Computed values

Calculations on monoclinic WSrF6 (space group C2/m, monoclinic) with DFT-PBEsol yield a volume per atom of 14.3 Å³/atom.